Calculated properties

Task: estimate the WC result for the (010) surface of ZrCoGe (Pnma) (5.8 Å film) (remark: doubtful: it includes the strain energy of another functional's geometry).
Answer: surface energy 2.39 J m⁻²

Q: What does HSE06 hybrid DFT give for the (11-20) surface of In3GaAs4 (P3m1) (6.3 Å film)?
A: The electron affinity (EA) is 4.04 eV.

Task: estimate the PET-MAD-S 1.6 (machine-learned potential) result for monoclinic Ag3 Cl1 F5 K1 (No. 6).
Answer: ΔEf -1.50 eV/atom

Q: What does HSE12s give for the Cu(Pd) defect (next to 2 Fe, 4 Pd and 6 Pt) in monoclinic Fe2 Pd5 Pt5 (No. 12) (1 of 15 replaced)?
A: The average DOS within approximately ±0.4 eV of the Fermi level is 0.385 states/eV per atom, the spin polarization P close to the Fermi level is -38.22 %, the total magnetization of the cell is 34.02 Bohr magnetons and the maximum site-projected spin moment is 3.971 Bohr magnetons.

Q: What does HSE06 hybrid DFT give for monoclinic Mg2 Pb5 S5 Se2 (No. 8)?
A: The calculated largest eigenvalue gap in the neighborhood of the Fermi level is 0.620 eV and the calculated energy gap between occupied and unoccupied states is 0.620 eV.

Q: What does rev-vdW-DF2 give for Ga substituting for Cd in Pb3CdSSe3 (P1) (1 in 4) (remark: doubtful: it includes the strain energy of another functional's geometry)?
A: The substitution energy E_sub is 0.73 eV.

Q: What does WC give for the (010) surface of RbSb (P21/c) (17.9 Å film)?
A: The work function φ is 2.56 eV.

Task: estimate the HSE06 hybrid DFT result for a neutral Sc-on-Ni antisite (site 2 of 2) in ScNi2Zn10 (P-1) (26-atom cell).
Answer: average DOS within approximately ±0.4 eV of the Fermi level 0.315 states/eV per atom